First-principles data

Within transition-state theory on r²SCAN+rVV10, one He atom in Hf$_2$Si$_2$O$_5$N$_2$ in non-crystalline form (at one cell's bottleneck, in a ring of 1 Hf, 5 Si, 4 N and 2 O atoms, centred 1.98 Å from the nearest atom of the undisturbed glass, closest contact He to O 2.17 Å) (remark: not checked against measurements; a learned potential made the glass; uncertain by an order of magnitude or more; a real film may be far more permeable) is found to have a base-10 logarithm of the gas permeability of that cell in mol/(m·s·Pa) at 25 °C in the dilute limit of -23.5, a base-10 logarithm of the gas permeability of that cell in mol/(m·s·Pa) at 200 °C in the dilute limit of -19.8, a base-10 logarithm of the gas permeability of that cell in mol/(m·s·Pa) at 400 °C in the dilute limit of -17.9 and a base-10 logarithm of the gas permeability of that cell in mol/(m·s·Pa) at 900 °C in the dilute limit of -15.9.